Calculated properties

GGA-PBE predicts that Cs2MnFeS4 in Imm2 (-3% biaxial strain in the (001) plane) (remark: not the ground state; doubtful) has a density of states within about 0.2 eV of the Fermi level of 0.296 states/eV per atom and a spin polarisation near the Fermi level of 6.79 %.
GGA-PBEsol gives VPtNi in No. 15 (-1.2% biaxial strain in the (001) plane) a density of states within about 0.2 eV of the Fermi level of 0.775 states/eV per atom, an energy relative to the unstrained cell of 6.441 meV/atom and a mean in-plane stress, positive in tension of -6.780 GPa.
GGA-PBEsol predicts that ordered PtPdGe$_{0.5}$Si$_{1.5}$ in No. 6 (-0.8% biaxial strain in the (001) plane) has a density of states within about 0.2 eV of the Fermi level of 0.280 states/eV per atom, an energy relative to the unstrained cell of 1.487 meV/atom and a mean in-plane stress, positive in tension of -1.850 GPa.
PBE+D3(BJ) gives MgCuPCl in No. 160 a density of states within about 0.2 eV of the Fermi level of 0.265 states/eV per atom and a mean Fermi velocity of 6.210 10⁵ m/s.
r²SCAN predicts that Ru$_{2}$CuNi in No. 10 (at 5 GPa) has a density of states within about 0.2 eV of the Fermi level of 1.189 states/eV per atom and a mean Fermi velocity of 3.576 10⁵ m/s.
GGA-PBE predicts that CoZn$_{2}$Te$_{3}$ in No. 44 (on the lattice of MnZn2Te3) has a density of states within about 0.2 eV of the Fermi level of 0.273 states/eV per atom, a spin polarisation near the Fermi level of -18.99 % and a largest spin moment on one atom of 2.148 μB.
GGA-PBEsol predicts that an atomically thin sheet of ReSTe has a density of states within about 0.2 eV of the Fermi level of 0.740 states/eV per atom.
GGA-PBE gives Ag$_{5}$CuSn$_{2}$ in No. 6 (-2.4% uniaxial strain along [001]) a density of states within about 0.2 eV of the Fermi level of 0.283 states/eV per atom, an energy relative to the unstrained cell of 2.645 meV/atom and a uniaxial stress, positive in tension of -1.978 GPa.
GGA-PBEsol gives Au3In2 in P-3m1 a density of states within about 0.2 eV of the Fermi level of 0.298 states/eV per atom.
GGA-PBE predicts that ScTaPd$_{6}$ in No. 123 (remark: doubtful) has a density of states within about 0.2 eV of the Fermi level of 0.234 states/eV per atom.
GGA-PBEsol predicts that chromium tetraboride (CrB$_{4}$) in No. 71 (+2% biaxial strain in the (010) plane) has a density of states within about 0.2 eV of the Fermi level of 0.114 states/eV per atom, an energy relative to the unstrained cell of 13.56 meV/atom and a mean in-plane stress, positive in tension of 14.92 GPa.
GGA-PBEsol predicts that Cr2SeTe in Pmn21 (+1.6% uniaxial strain along [100]) has a density of states within about 0.2 eV of the Fermi level of 0.698 states/eV per atom, a largest spin moment on one atom of 3.266 μB, an energy relative to the unstrained cell of 0.771 meV/atom and a uniaxial stress, positive in tension of 0.735 GPa.
GGA-PBEsol gives CdCu3S4 in P4mm a density of states within about 0.2 eV of the Fermi level of 0.341 states/eV per atom.
r²SCAN predicts that W$_{3}$Re in No. 10 has a density of states within about 0.2 eV of the Fermi level of 0.644 states/eV per atom and a mean Fermi velocity of 6.454 10⁵ m/s.
GGA-PBE predicts that Ag$_{4}$CuInSn$_{2}$ in No. 6 (-1% biaxial strain in the (010) plane) has a density of states within about 0.2 eV of the Fermi level of 0.316 states/eV per atom and a mean in-plane stress, positive in tension of -0.732 GPa.
optB88-vdW gives HfZrTiN$_{3}$ in No. 156 (-1.2% biaxial strain in the (0001) plane) a density of states within about 0.2 eV of the Fermi level of 0.348 states/eV per atom.
GGA-PBEsol gives sederholmite (nickel monoselenide) (at 2.5 GPa) a density of states within about 0.2 eV of the Fermi level of 0.617 states/eV per atom and a mean Fermi velocity of 4.278 10⁵ m/s.
LDA predicts that Mo2RhPt in Pmm2 (+1.6% biaxial strain in the (100) plane) has a density of states within about 0.2 eV of the Fermi level of 0.913 states/eV per atom.
r²SCAN predicts that In$_{2}$AlP$_{2}$Sb in No. 156 has a density of states within about 0.2 eV of the Fermi level of 0.017 states/eV per atom.
GGA-PBE predicts that TiSnTe4 in P2/m (-2% uniaxial strain along [010]) has a density of states within about 0.2 eV of the Fermi level of 0.524 states/eV per atom.
rev-vdW-DF2 gives TiV$_{2}$ in No. 227 (-1.5% uniaxial strain along [111]) a density of states within about 0.2 eV of the Fermi level of 2.652 states/eV per atom.
GGA-PBEsol predicts that Fe2CoPdNi4 in Pmmm has a density of states within about 0.2 eV of the Fermi level of 0.624 states/eV per atom, a spin polarisation near the Fermi level of -53.34 % and a largest spin moment on one atom of 2.859 μB.
vdW-DF-cx gives VHfSi2 in P21/m a density of states within about 0.2 eV of the Fermi level of 0.579 states/eV per atom.
GGA-PBE predicts that C15 CaAl$_{2}$ in No. 227 has a density of states within about 0.2 eV of the Fermi level of 0.456 states/eV per atom.
RPBE gives rock-salt TiC in Fm-3m a density of states within about 0.2 eV of the Fermi level of 0.150 states/eV per atom and a mean Fermi velocity of 5.736 10⁵ m/s.
revPBE+D3(BJ) gives Hg2SbCl in R3m a density of states within about 0.2 eV of the Fermi level of 0.175 states/eV per atom and a mean Fermi velocity of 3.691 10⁵ m/s.
r²SCAN predicts that GaZr in No. 187 has a density of states within about 0.2 eV of the Fermi level of 1.184 states/eV per atom and a mean Fermi velocity of 3.425 10⁵ m/s.
GGA-PBEsol predicts that aluminium diboride (AlB$_{2}$) in No. 191 has a density of states within about 0.2 eV of the Fermi level of 0.123 states/eV per atom.
GGA-PBE gives TiNbO$_{4}$ in No. 115 (at 5 GPa) a density of states within about 0.2 eV of the Fermi level of 0.684 states/eV per atom, a spin polarisation near the Fermi level of 89.37 % and a largest spin moment on one atom of 0.478 μB.
LDA predicts that MnNiAgGe in F-43m has a density of states within about 0.2 eV of the Fermi level of 0.494 states/eV per atom, a mean Fermi velocity of 4.488 10⁵ m/s, a spin polarisation near the Fermi level of 5.39 % and a largest spin moment on one atom of 3.469 μB.
LDA predicts that TiWRu$_{2}$ in No. 123 (on the lattice of TiNbRu2) has a density of states within about 0.2 eV of the Fermi level of 0.919 states/eV per atom and a mean Fermi velocity of 3.275 10⁵ m/s.
GGA-PBEsol predicts that Fe$_{4}$Co in No. 139 (remark: doubtful) has a density of states within about 0.2 eV of the Fermi level of 0.716 states/eV per atom.